First-principles data

Si3H8* → SiH3SiH2SiH2* + H* on O-precovered, Si-terminated tetragonal WSi2(112) (12.9 O/nm²), supercell area of 1.24 nm²
functional: RPBE//rev-vdW-DF2
remark: the surface itself rearranges; may include a further rebuilding of the surface; it binds differently on the clean surface
energy of the transition state less that on the clean surface, both relative to the gas: 1.05 eV